Simulation summary

Within HSE06, GaPb2La3 (space group No. 164) is found to have a theoretical band gap of 0.00 eV.
ZrSc2N2 (space group No. 71) was studied in r2SCAN, where its λ equals 0.406 and its electron mean free path at 300 K equals 5.064 nm.
Within PBEsol, PtRhAs (space group No. 216) is found to have a V/N of 15.9 Å^3/atom.
Within HSE06, Ni3Ir2Co4 (space group No. 12) (remark: doubtful: the cell isn't fully relaxed) is found to have a V/N of 12.7 Å^3/atom.
Within HSE06, GaNaAs (space group No. 12) is found to have a theoretical band gap of 0.64 eV.
Bi2OS2 (space group No. 129) was studied in r2SCAN+D3(BJ), where its ΔEf equals -0.83 eV/atom.
Within MACE-MPA-0 (machine-learned potential), IrLiSe2 (space group No. 166) is found to have a V/N of 18.6 Å^3/atom.
Within r2SCAN+D3(BJ), ordered W0.5Mo0.5SSe (space group No. 187) is found to have a D_calc of 7.248 g/cc, a ⟨dNN⟩ of 2.464 Å, a lattice constant a of 3.229 Å, a c-axis length of 12.73 Å and an average of the 6 shortest interatomic distances from the Mo site of 2.510 Å.
BaO (space group No. 136) was studied in PBEsol, where its softest optical mode frequency at q = 0 (negative if unstable) equals 28.38 cm⁻¹.
Within r2SCAN-L, InPt3 (space group No. 65) is found to have a theoretical band gap of 0.00 eV. When InPt3 (Cu3Au type, Pm-3m) is measured, the band gap is 0 eV (a metal, no gap).
Within PET-OMat-S (machine-learned potential), ZnHgBeSe3 (space group No. 44) (on the lattice of BeHgZnS3) (remark: without LO-TO splitting) is found to have a maximum zone-center phonon frequency (no LO-TO splitting) of 549 cm⁻¹.
Within HSE06, CuTi3 (space group No. 225) (on the lattice of Ti3Ir) is found to have a near-EF spin polarization of -22.85 % and a largest atomic spin magnetic moment of 1.700 μ_B.